crystal & system & method & remark & result \\
\hline
clean W(110) & reaction MoO2(acac)2 → C10H13MoO6* + H* (by C-H scission; MoO2(acac)2 = bis(acetylacetonato)dioxomolybdenum) at a full inhibitor layer of acetic acid (bound by AcOH → C2H3O2* + ½ H2; 7.4 per nm²), less one molecule per cell,, 1.48 nm² cell & r2SCAN+rVV10 & not checked against measurements & ΔE‡ relative to the separated reactants 0.78 eV; energy barrier with respect to the adsorbed state 1.57 eV; transition-state destabilization by the inhibitor (positive if raised), inhibited minus uninhibited surface at their respective best sites 7.09 eV \\
amorphous HfO2 with no terminating surface groups & reaction Ru(tmm)(CO)3 → Ru(tmm)(CO)2* + CO (Ru(tmm)(CO)3 = tricarbonyl(trimethylenemethane)ruthenium) at a full inhibitor layer of (dimethylamino)trimethylsilane (bound by SiMe3(NMe2) → SiC3H9* + C2H6N*; 0.8 per nm²), 1.19 nm² cell & rev-vdW-DF2//r2SCAN+rVV10 & not checked against measurements; one patch of a glass that a learned potential made & ΔE‡ relative to the separated reactants 0.87 eV; energy barrier with respect to the adsorbed state 1.72 eV; transition-state destabilization by the inhibitor (positive if raised), inhibited minus uninhibited surface at their respective best sites 0.43 eV; energy change of reaction from isolated reactants to adsorbed products 0.46 eV; reaction energy to the fully separated products, referenced to the separated reactants 0.70 eV \\
clean Cu(100) & reaction [C4H9S]* + Ru(EtCp)2 → EtCp* + [C4H9S]Ru(EtCp) (Ru(EtCp)2 = bis(ethylcyclopentadienyl)ruthenium) at a full inhibitor layer of butanethiol (bound by BuSH → C4H9S* + ½ H2; 5.9 per nm²), less one molecule per cell,, 1.01 nm² cell & r2SCAN+rVV10 & not checked against measurements; a higher saddle may lie on the way; an inhibitor lifts off the surface, over an unknown barrier; from a constrained structure, not a true saddle; includes a rearrangement of the surface; the reference layer relaxed to a lower form; the top may be a constrained point on the way into the layer & ΔE‡ relative to the separated reactants 2.81 eV \\
pristine (100) surface of TiN & reaction Ru(tmm)(CO)3 → Ru(tmm)(CO)2* + CO* (Ru(tmm)(CO)3 = tricarbonyl(trimethylenemethane)ruthenium) at a full inhibitor layer of 1-octanethiol (bound by OctSH → C8H17S* + ½ H2; 5.6 per nm²), 1.78 nm² cell & optB88-vdW//r2SCAN+rVV10 & not checked against measurements; from a constrained structure, not a true saddle & ΔE‡ relative to the separated reactants 6.40 eV; energy barrier with respect to the adsorbed state 6.82 eV; transition-state destabilization by the inhibitor (positive if raised), inhibited minus uninhibited surface at their respective best sites 6.97 eV \\
clean Ru(0001) & reaction Rh(acac)3 → C15H20O6Rh* + H* (by C-H scission; Rh(acac)3 = tris(acetylacetonato)rhodium) at a full inhibitor layer of aniline (bound by aniline → C6H6N* + ½ H2; 1.9 per nm²), less one molecule per cell,, 1.57 nm² cell & r2SCAN+rVV10 & not checked against measurements & ΔE‡ relative to the separated reactants -1.62 eV; energy barrier with respect to the adsorbed state 0.26 eV; transition-state destabilization by the inhibitor (positive if raised), inhibited minus uninhibited surface at their respective best sites 1.82 eV; energy change of reaction from isolated reactants to adsorbed products -2.20 eV \\